Within r2SCAN on r2SCAN+rVV10 geometries, a surface Cu atom (bonded to 9 Cu, and to N of the adsorbate; 0.2 Å above the adsorbate-free surface's top heavy atom; one of 2 alike) beside intact adsorbed SiMe2(NMe2)2 on pristine Cu(111) (coverage 1.14 per nm²) is found to have a Bader charge of Cu (ground state) of 0.12 e and a Bader charge of Cu (with the core hole, counting its charge) of 0.61 e. Within ωB97M-V//PBE0-D3(BJ), the gas-phase reaction RhH(PF3)4 → RhH(PF3)3 + PF3 (remark: not checked against measurements) is found to have a bond dissociation enthalpy at 298 K of 123.6 kJ/mol, a Gibbs energy of reaction at 298 K and 1 bar of 63 kJ/mol, a Gibbs energy of reaction at 500 K and 1 bar of 19 kJ/mol and a Gibbs energy of reaction at 700 K and 1 bar of -24 kJ/mol. Within r2SCAN+rVV10//rev-vdW-DF2, the reaction RuH(PF3)* → Ru(PF3)* + H* on Ru/Si-terminated CsCl-type RuSi(110) (remark: this method puts whole depositions too far uphill) is found to have a reaction energy (each species adsorbed separately) of 0.54 eV. Within LAK, beta1-Mg3In (r2SCAN structure) is found to have a mean Fermi velocity of 9.98 ×10⁵ m/s. The reaction [C4H10O2Si]H* + HfCl4 → [C4H10O2Si]HfCl3* + HCl at a full inhibitor layer of butyltrihydroxysilane (bound by Si(nBu)(OH)3 + H* → SiC4H11O2* + H2O; 2.8 per nm²), less one molecule per cell, on OH-terminated amorphous SiO2 (4.1 OH nm⁻²) (1.45 nm² cell) was studied in rev-vdW-DF2//r2SCAN+rVV10 (remark: not checked against measurements; one patch of a glass that a learned potential made; the slab has a lower form), where its transition-state energy (relative to the separated reactants) equals -0.75 eV, its activation barrier (from the adsorbed state) equals 0.64 eV, its reaction energy (from the separated reactants to the adsorbed products) equals -0.83 eV and its reaction energy (from the separated reactants to the separated products) equals -0.55 eV. Within r²SCAN, an In atom (bonded to 5 O; 2.87 Å from the defect) at interstitial H (charge +1; as a hydroxyl; nearest metals Ga at 2.4 Å, In at 2.6 Å, In at 2.6 Å, In at 2.9 Å and In at 3.2 Å) in amorphous In-Ga-O with In:Ga = 1:1 (remark: such values missed their lab check, which had only other elements; a learned potential made the glass) is found to have a quadrupole coupling C_Q of ¹¹⁵In of -183 MHz and a field-gradient asymmetry η of 0.79. an excess Ru atom dissolved in methylated organosilicate (SiCOH), one –CH3 per Si (charge 0, mean over cells) was studied in r²SCAN (remark: the glass is a bond-switching model), where its Bader charge of Ru (at the start of migration) equals 0.10 e, its net spin moment (at the start of migration) equals 0 μB, its distance from Ru to its nearest atom (at the start of migration) equals 1.55 Å and its strain energy of the glass (at the start of migration) equals 7.27 eV. a freestanding (001)-oriented tetragonal ZrO2 (P42/nmc) thin film with a thickness of 6 cation layers (indexed on a 3.6 × 3.6 × 5.2 Å cell, with 1 HF taken up on each face per 26 Å² cell) was studied in r2SCAN+rVV10 (remark: not checked against measurements; the film left that phase as it relaxed, and what it became depends on the search), where its excess stress per face along the cell's 5.08 Å edge (positive if tensile) equals 1.12 N/m, its excess stress per face perpendicular to the cell's 5.08 Å edge (positive if tensile) equals 0.22 N/m and its magnitude of the shear excess stress per face along the cell's 5.08 Å edge equals 1.93 N/m. An O atom (bonded to 3 In; 1.61 Å from the defect) at interstitial H (charge -1; as a hydroxyl; nearest metals In at 2.6 Å, In at 2.6 Å, In at 2.8 Å, In at 2.9 Å and In at 3.0 Å) in amorphous 10:1:1 indium-gallium-zinc oxide was studied in r²SCAN (remark: such values missed their lab check; a learned potential made the glass; it may ionize in a larger cell; metals trap two of the electrons, and in HSE06 such forms are almost never as stable as charge +1; includes a lasting rearrangement of the glass), where its quadrupole coupling C_Q of ¹⁷O equals 2.52 MHz and its field-gradient asymmetry η equals 0.46. the gas-phase reaction ScEt3 → ScEt2 + Et was studied in a collision-limit estimate on r2SCAN-D4//PBE0-D3(BJ) (remark: not checked against measurements), where its log10 of an upper bound on the high-pressure rate constant in s⁻¹ (200 °C) equals -10.0, its log10 of an upper bound on the high-pressure rate constant in s⁻¹ (300 °C) equals -4.9 and its log10 of an upper bound on the high-pressure rate constant in s⁻¹ (400 °C) equals -1.3. Within PBE0-D3(BJ)/SMD//B3LYP-D4, cleavage of the Si–O bond in Si(CH3)(OH)2-OSiH3, a molecular model of low-k organosilicate glass, by aqueous HF + H3O⁺ (3 further explicit waters, etchant at 1 mol/L, its parts already together, associative path) (remark: this method missed its lab check) is found to have a Gibbs energy barrier at 25 °C (largest rise from the reactants or any minimum reached first) of 65.0 kJ/mol and a log10 of the Eyring rate per bond in s⁻¹ (25 °C, 1 mol/L of preassociated etchant) of 1.4. Within ωB97M-V//ωB97X-D3(BJ), the gas-phase ion-pair formation e⁻ + ZnMe(NMe2) → Zn(NMe2)⁺ + CH3⁻ + e⁻ (remark: not checked against measurements) is found to have a thermochemical threshold energy at 0 K of 10.49 eV. Within RPBE//r2SCAN+rVV10, the reaction SiH4(g) + H* → SiH3* + H2(g) (exchange with a surface group; the molecule's Si atom gives one of its own H atoms to the leaving group, and takes the surface's) at a surface Ga atom on H-passivated GaN(0001) (H on three top atoms in four, 1.05 nm² cell) (remark: not checked against measurements; the saddle covers only part of the step) is found to have an activation barrier (from the adsorbed state) of 1.11 eV, a transition-state energy (relative to the separated reactants) of 1.09 eV and a reverse barrier (from the adsorbed products) of 0.90 eV. a near-interface Si dangling bond with three O neighbours in SiO2/Si(001) (model 4) (3.8 Å into the amorphous SiO2 from interface 1, total charge 0, reaction: Si• + H2 → Si-H + H) was studied in HISS (remark: one path at one site in one model; the same calculation in HSE06 missed its lab check), where its energy of the initial state relative to the neutral dangling bond alone and H2 in the gas equals 0.14 eV, its energy of the transition state relative to the neutral dangling bond alone and H2 in the gas equals 0.55 eV, its energy of the final state relative to the neutral dangling bond alone and H2 in the gas equals 0.30 eV and its reaction energy from separated reactants to separated products equals 0.19 eV. An O atom (bonded to 1 Ga and 3 Zn; 3.92 Å from the defect) at interstitial H (charge -1; as H on metal; nearest metals Zn at 1.7 Å, Zn at 1.7 Å, Zn at 2.8 Å, Ga at 2.8 Å and Zn at 3.1 Å) in amorphous Ga-Zn oxide (Ga:Zn = 1:2) was studied in HSE06 on r2SCAN geometries (remark: such values missed their lab check; a learned potential made the glass; usually not the lowest form at this charge; the sign means little, as η is near 1), where its quadrupole coupling C_Q of ¹⁷O equals -2.57 MHz. O_i in low-density a-InGaZnO4 (ρ = 4.75 g/cm³) (at a site where it rests at charge 0 as a peroxide ion, with O bonded to Ga at 1.84 Å, and O bonded to Zn at 1.90 Å, In at 2.18 Å) was studied in HSE06 (remark: a learned potential made the glass; not checked against measurements, and a related check on crystals missed; one site in one model), where its transition level above valence band (0/-2) equals 1.66 eV.